First-principles data

an O vacancy with 2 N in place of 2 O beside it near the interface of amorphous HfO2 on amorphous In2O3 (1.0 Å into the amorphous HfO2 from interface 1) was studied in HISS (remark: one site in one model; one charge is only metastable; the defect moves or rebonds away from this site; includes a wider rearrangement of the stack; the same calculation in HSE06 missed its lab check), where its E_t − E_v (+1/0), a-In2O3 equals 3.06 eV.